Computed values

potassium aluminum fluoride K₂AlF₅ (P4/mmm)
functional: r2SCAN meta-GGA
bulk modulus: 31 GPa

CsAs₃O₈ (C2/c)
functional: r2SCAN meta-GGA
bulk modulus: 67 GPa

scandium tantalum nitride Sc₄TaN₅ (R3̄m)
functional: r2SCAN meta-GGA
bulk modulus: 238 GPa

barium zirconium oxide Ba₃Zr₂O₇ (I4/mmm)
functional: r²SCAN+rVV10
bulk modulus: 135 GPa

intermetallic Ir₃Zn₈ (C2/m)
functional: r2SCAN meta-GGA
bulk modulus: 158 GPa

Hf2Cr2C3 (C2/m)
functional: r²SCAN+rVV10
bulk modulus: 194 GPa

Hf2SnSb3 (P-4m2)
functional: r²SCAN+rVV10
bulk modulus: 97 GPa

Pt2SnSi2 (P63/mmc)
functional: r2SCAN meta-GGA
bulk modulus: 156 GPa